DFT results

compound; space group; functional; G-modulus [GPa]; Young's modulus of elasticity [GPa]
Hf11Al3B16; P-3m1; r2SCAN meta-GGA; 134; 328